Calculated properties

Task: estimate the HSE06 ΔSCF on r2SCAN+rVV10 geometries result for a surface F atom (bonded to Si, and to Hf of the adsorbate; level with the adsorbate-free surface's top heavy atom; one of 2 alike) beside reacted HfCl4 (split into Cl3FHf (with F from the slab, on F) and Cl (on Si)) on F-covered Si(100)-p(2×1) with all dimers doubly occupied (one F per dimer Si) (adsorbed at a surface density of 0.85 × 10¹⁴ per cm²) (remark: its lab check passed, but had no case like this; other products may be lower).
Answer: F 1s binding energy (referenced to the vacuum level of the adsorbate-free surface, calibrated to one measured line) 692.09 eV

Task: estimate the HSE06 on r2SCAN+rVV10 geometries result for Lu-substituted GaN in the rocksalt structure (Lu cation-site fraction 50%) (zero stress, one Ga24Lu24N48 special quasirandom structure (SQS)) (remark: this method missed its lab check).
Answer: calculated electronic band gap (counting any defect levels) 2.44 eV

Task: estimate the DD-PBE0 result for F occupying the oxygen site in amorphous 3:2:1 In-Ga-Zn oxide (O site, original bond lengths 2.01 Å (Zn), 2.04 Å (In), 2.10 Å (In)) (remark: a learned potential made the glass; not checked against measurements; one site in one model).
Answer: (+1/-1) defect level below the bottom of the conduction band -0.36 eV

Q: What does a collision-limit estimate on ωB97M(2)//PBE0-D3(BJ) with Lindemann falloff give for the gas-phase reaction Co(Me-amd)2 → Co(CH3NC(CH3)N)(Me-amd) + CH3 (Me-amd: N,N'-dimethylacetamidinate) (remark: not checked against measurements; a ground state's spin is unsure)?
A: The log10 of the upper limit to the rate constant in s⁻¹ at 300 °C in 100 Pa of N2 is -7.5.

Task: estimate the DD-RSH-CAM result for a Re atom occupying a Mo lattice site (Re_{Mo}) in hexagonal molybdenum ditelluride.
Answer: nearest-neighbour distance d_NN of Re (neighbour: Te), charge -1 2.61 Å and displacement of Re from the lattice site in charge state -1 0.30 Å

Task: estimate the r2SCAN result for a Zn atom (bonded to 5 O; 2.73 Å from the defect) at an O vacancy holding two H (charge +2; as one H on metal and a hydroxyl; the missing O was bonded to 1 In and 3 Zn; nearest metals Zn at 1.9 Å, Zn at 1.9 Å, In at 2.4 Å, Zn at 2.5 Å and Zn at 3.0 Å) in amorphous In-Zn oxide (In:Zn = 1:3) (remark: such values missed their lab check; a learned potential made the glass).
Answer: ⁶⁷Zn quadrupolar coupling constant C_Q -28.2 MHz and η_Q 0.72

Q: What does PBEsol ΔSCF on HSE06 geometries give for an N atom (bonded to 2 Si at 1.63 to 1.64 Å with an angle of 153°; 0.0 Å from the defect's centre; 4.5 Å into the amorphous Si2N2O from the interface) at an N dangling bond (backed by two Si) (charge -1; 4.5 Å into the amorphous Si2N2O from the interface) in a stack of Si2N2O-on-silicon system with (001) substrate orientation (remark: atoms' shifts narrowly missed their lab check; one small model of the interface)?
A: The N 1s BE shift (reference: mean peak position inside the amorphous Si2N2O, defect absent) is -2.50 eV, the initial-state component of the N 1s binding-energy shift, referenced to the average peak position inside the pristine a-Si2N2O is -2.26 eV and the N 1s CLS, screening part (ref. mean line inside defect-free a-Si2N2O) is -0.24 eV.

Task: estimate the r2SCAN result for a freestanding 2.34 nm (001) film of orthorhombic titanium disilicide (#70) (a < b < c, 11 atomic layers thick, T = 300 K, transport along [100]) (remark: not checked against measurements).
Answer: width-normalized ballistic conductance 15.3 G₀/nm, ballistic Landauer conductance per cross-sectional area G/A 0.507 ×10¹⁵ S/m², ballistic conductance per unit area normalised by its bulk value 0.758 and ratio of electrical conductivity to that of the bulk for a common constant relaxation time 0.562

Q: What does r2SCAN on PBEsol geometries give for vacancies created by randomly removing Mo atoms in tetragonal molybdenum disilicide (#139) (17% of Mo sites, equivalent to 5.8 per 100 total lattice sites)?
A: The approximate Mo share of the projected DOS at the Fermi level is 68 % and the approximate Si share of the projected DOS at the Fermi level is 32 %.

Q: What does r2SCAN+rVV10 give for the etch step (*O)2SiF2 + HF(g) → (*O)SiF3 + *OH (HF breaking the Si-O back bond; once the site has reacted with 1 HF) on amorphous SiO2 with 4.1 OH per nm² (at a site where one Si atom starts bonded to F at 1.57, F at 1.58, O at 1.59, O at 1.61 Å, 1.45 nm² cell) (remark: one patch of a glass that a learned potential made; one site of one small amorphous model; the surface is metastable, as it has a lower form)?
A: The change in zero-point energy from the adsorbed state to the transition state is -0.09 eV, the zero-point vibrational energy correction to the TS energy, with separated reactants as the zero of energy is 0.00 eV, the ΔZPE_ads (before reaction) is 0.08 eV and the reaction ZPE change, ΔZPE_rxn (product minus separated reactants) is 0.09 eV.

Task: estimate the r2SCAN result for an O atom (bonded to 2 In and 1 Zn; to 2 In and 1 Ga without the defect; 1.48 Å from the defect) at interstitial H (charge +1; as a hydroxyl; nearest metals Ga at 2.3 Å, Zn at 2.6 Å, In at 2.8 Å, In at 2.9 Å and In at 3.0 Å) in amorphous InGaZnO4 (a-InGaZnO4) (remark: such values missed their lab check; a learned potential made the glass; includes a lasting rearrangement of the glass).
Answer: ¹⁷O quadrupole coupling C_Q (eQV_zz/h) 4.11 MHz and η_Q 0.22

Task: estimate the PBEsol + Boltzmann transport with a constant relaxation time result for tetragonal Ni2P2Y (#139) (r2SCAN-optimized geometry) (remark: the same calculation in r2SCAN missed its lab check on Hall coefficients for a constant mean free path).
Answer: ordinary R_H (B ∥ a, B → 0, 295 K) 1.09 ×10⁻¹⁰ m³/C, initial slope dρ_H/dB of the ordinary Hall resistivity at 295 K for B ∥ c (negative if electron-like) 1.83 ×10⁻¹⁰ m³/C and ordinary R_H at 295 K (low-field limit, directional average, negative if electron-like) 1.34 ×10⁻¹⁰ m³/C

Task: estimate the r2SCAN+rVV10 result for GaMe3 adsorbed on bare Ni(111) (coverage 1.20 per nm², reacted: split into GaCH3 (on Ni) and 2 × CH3 (on Ni), 2 Ga-C bonds opened).
Answer: shortest Ga-Ni bond length between adsorbate and surface 2.33 Å and shortest C-Ni bond length between adsorbate and surface 2.11 Å

Task: estimate the ωB97M(2) with measured sublimation enthalpies and rev-vdW-DF2's formation energy of the solid result for the reaction NiCp2(g) + 2 SiH3Cl(g) → NiSi(s) + 2 CpH(g) + SiCl2(g) + 2 H2(g) (remark: the same calculation in ωB97M-V missed its lab check).
Answer: ΔH_298K for the reaction 0.43 eV

Task: estimate the r2SCAN result for hcp Ru(10-10) with 16.3 × 10¹⁴ O atoms/cm², randomly deposited and annealed (mean of 2 samples, cut with its top layer 0.78 Å above the next, 92 Å² surface cell).
Answer: average interfacial Ru-O bond length (added atoms to substrate) 1.98 Å

Q: What does rev-vdW-DF2 give for adsorbed Al(CH3)Cl on W(110) (remark: a bond is so stretched that an adsorbate may be little more than its pieces; some starts fell apart, so it may be short-lived)?
A: The net adsorbate charge (Bader partitioning of the electron density) is 0.04 e, the Δφ on adsorption at 1.14 nm² per adsorbate is -0.33 eV and the top harmonic vibrational frequency of the adsorbed species is 3022 cm^-1.